Simulation summary

3C-SiC, Ba_C center, charge +4, defect conc. 1E20 cm-3, w/o free-carrier scattering
functional: HSE06 (partly with r2SCAN force constants) + T-matrix and Boltzmann transport
remark: the same calculation in r2SCAN missed its lab check on dopants that give free carriers; the defect's scattering is probably a little low; from a small supercell, whose images affect the defect strongly
avg. phonon-defect relaxation rate 1/τ_def (f = 2 THz): 310 ns⁻¹
avg. phonon-defect relaxation rate 1/τ_def (f = 3 THz): 19 ns⁻¹
avg. phonon-defect relaxation rate 1/τ_def (f = 4 THz): 18 ns⁻¹
avg. phonon-defect relaxation rate 1/τ_def (f = 6 THz): 51 ns⁻¹
avg. phonon-defect relaxation rate 1/τ_def (f = 8 THz): 190 ns⁻¹
avg. phonon-defect relaxation rate 1/τ_def (f = 12 THz): 220 ns⁻¹

zincite (ZnO), Ti_Zn center, charge +2, defect conc. 1E20 cm-3, w/o free-carrier scattering
functional: r2SCAN + T-matrix and Boltzmann transport
remark: this method missed its lab check on dopants that give free carriers; the defect's scattering is probably a little low
avg. phonon-defect relaxation rate 1/τ_def (f = 1.5 THz): 1.4 ns⁻¹
avg. phonon-defect relaxation rate 1/τ_def (f = 2 THz): 4.4 ns⁻¹
avg. phonon-defect relaxation rate 1/τ_def (f = 3 THz): 40 ns⁻¹
avg. phonon-defect relaxation rate 1/τ_def (f = 4 THz): 53 ns⁻¹

diamond cubic Si (Fd-3m), W_Si center, charge state 0, 2 unpaired spins, defect concentration 1e20 cm⁻³
functional: HSE06 (partly with r2SCAN force constants) + T-matrix and Boltzmann transport
remark: the same calculation in r2SCAN missed its lab check; leaves out scattering by the defect's spin or reorientation; from a small supercell, whose images affect the defect strongly
avg. phonon-defect relaxation rate 1/τ_def (f = 1 THz): 1.4 ns⁻¹
avg. phonon-defect relaxation rate 1/τ_def (f = 1.5 THz): 16 ns⁻¹
avg. phonon-defect relaxation rate 1/τ_def (f = 2 THz): 570 ns⁻¹
avg. phonon-defect relaxation rate 1/τ_def (f = 3 THz): 73 ns⁻¹
avg. phonon-defect relaxation rate 1/τ_def (f = 4 THz): 150 ns⁻¹
avg. phonon-defect relaxation rate 1/τ_def (f = 6 THz): 120 ns⁻¹

β-Ga2O3 (C2/m), Ge_Ga center, tetrahedrally coordinated Ga site, charge state +1, free-carrier scattering neglected, defect concentration 1 × 10²⁰ cm⁻³
functional: r2SCAN + T-matrix and Boltzmann transport
remark: this method missed its lab check on dopants that give free carriers; the defect's scattering is probably a little low
avg. phonon-defect relaxation rate 1/τ_def (f = 1.5 THz): 0.18 ns⁻¹
avg. phonon-defect relaxation rate 1/τ_def (f = 2 THz): 1.1 ns⁻¹
avg. phonon-defect relaxation rate 1/τ_def (f = 3 THz): 5.4 ns⁻¹
avg. phonon-defect relaxation rate 1/τ_def (f = 4 THz): 19 ns⁻¹
avg. phonon-defect relaxation rate 1/τ_def (f = 6 THz): 19 ns⁻¹

alpha-Al2O3 (R-3c), W_Al center, charge +3, defect conc. 1E20 cm-3, w/o free-carrier scattering
functional: HSE06 (partly with r2SCAN force constants) + T-matrix and Boltzmann transport
remark: the same calculation in r2SCAN missed its lab check on dopants that give free carriers; the defect's scattering is probably a little low
avg. phonon-defect relaxation rate 1/τ_def (f = 2 THz): 8.1 ns⁻¹
avg. phonon-defect relaxation rate 1/τ_def (f = 3 THz): 260 ns⁻¹
avg. phonon-defect relaxation rate 1/τ_def (f = 4 THz): 400 ns⁻¹
avg. phonon-defect relaxation rate 1/τ_def (f = 6 THz): 170 ns⁻¹
avg. phonon-defect relaxation rate 1/τ_def (f = 8 THz): 210 ns⁻¹
avg. phonon-defect relaxation rate 1/τ_def (f = 12 THz): 210 ns⁻¹

rock-salt MgO, Li_Mg center, charge -1, defect conc. 1E20 cm-3, w/o free-carrier scattering
functional: r2SCAN + T-matrix and Boltzmann transport
remark: this method missed its lab check on dopants that give free carriers; the defect's scattering is probably a little low
avg. phonon-defect relaxation rate 1/τ_def (f = 2 THz): 0.080 ns⁻¹
avg. phonon-defect relaxation rate 1/τ_def (f = 3 THz): 0.31 ns⁻¹
avg. phonon-defect relaxation rate 1/τ_def (f = 4 THz): 0.86 ns⁻¹
avg. phonon-defect relaxation rate 1/τ_def (f = 6 THz): 5.3 ns⁻¹
avg. phonon-defect relaxation rate 1/τ_def (f = 8 THz): 34 ns⁻¹
avg. phonon-defect relaxation rate 1/τ_def (f = 12 THz): 90 ns⁻¹

2H-AlN, C_Al center, charge state -1, off-center C, free-carrier scattering neglected, defect concentration 1×10²⁰ cm⁻³
functional: HSE06 (partly with r2SCAN force constants) + T-matrix and Boltzmann transport
remark: the same calculation in r2SCAN missed its lab check on dopants that give free carriers; the defect's scattering is probably a little low
avg. phonon-defect relaxation rate 1/τ_def (f = 2 THz): 0.41 ns⁻¹
avg. phonon-defect relaxation rate 1/τ_def (f = 3 THz): 2.3 ns⁻¹
avg. phonon-defect relaxation rate 1/τ_def (f = 4 THz): 8.6 ns⁻¹
avg. phonon-defect relaxation rate 1/τ_def (f = 6 THz): 110 ns⁻¹
avg. phonon-defect relaxation rate 1/τ_def (f = 8 THz): 130 ns⁻¹
avg. phonon-defect relaxation rate 1/τ_def (f = 12 THz): 140 ns⁻¹

cubic diamond (C), Zn_C center, 1 × 10^20 defects per cm^3, each with charge +1 and 3 unpaired electrons, no phonon scattering by free carriers
functional: PBEsol (partly with r2SCAN force constants) + T-matrix and Boltzmann transport
remark: the same calculation in r2SCAN missed its lab check on dopants that give free carriers; leaves out scattering by the defect's spin or reorientation; from a small supercell, whose images affect the defect strongly
avg. phonon-defect relaxation rate 1/τ_def (f = 4 THz): 2.4 ns⁻¹
avg. phonon-defect relaxation rate 1/τ_def (f = 6 THz): 100 ns⁻¹
avg. phonon-defect relaxation rate 1/τ_def (f = 8 THz): 240 ns⁻¹
avg. phonon-defect relaxation rate 1/τ_def (f = 12 THz): 53 ns⁻¹
avg. phonon-defect relaxation rate 1/τ_def (f = 16 THz): 96 ns⁻¹
avg. phonon-defect relaxation rate 1/τ_def (f = 24 THz): 100 ns⁻¹

zinc-blende GaAs (F-43m), Sb on As's site, neutral, 1e20 defects/cm³
functional: r2SCAN + T-matrix and Boltzmann transport
remark: this method missed its lab check
avg. phonon-defect relaxation rate 1/τ_def (f = 0.5 THz): 0.0064 ns⁻¹
avg. phonon-defect relaxation rate 1/τ_def (f = 1 THz): 0.14 ns⁻¹
avg. phonon-defect relaxation rate 1/τ_def (f = 1.5 THz): 1.7 ns⁻¹
avg. phonon-defect relaxation rate 1/τ_def (f = 2 THz): 23 ns⁻¹
avg. phonon-defect relaxation rate 1/τ_def (f = 3 THz): 15 ns⁻¹
avg. phonon-defect relaxation rate 1/τ_def (f = 4 THz): 2.1 ns⁻¹

tetragonal rutile SnO2, P_Sn center, charge +1, defect conc. 1E20 cm-3, w/o free-carrier scattering
functional: HSE06 (partly with r2SCAN force constants) + T-matrix and Boltzmann transport
remark: the same calculation in r2SCAN missed its lab check on dopants that give free carriers; the defect's scattering is probably a little low
avg. phonon-defect relaxation rate 1/τ_def (f = 1.5 THz): 0.95 ns⁻¹
avg. phonon-defect relaxation rate 1/τ_def (f = 2 THz): 3.2 ns⁻¹
avg. phonon-defect relaxation rate 1/τ_def (f = 3 THz): 33 ns⁻¹
avg. phonon-defect relaxation rate 1/τ_def (f = 4 THz): 71 ns⁻¹
avg. phonon-defect relaxation rate 1/τ_def (f = 6 THz): 110 ns⁻¹
avg. phonon-defect relaxation rate 1/τ_def (f = 8 THz): 120 ns⁻¹